DFT results

MoNb₂TaAs₄ in #1
functional: r2SCAN
mean distance from Ta to its 6 nearest neighbours: 2.612 Å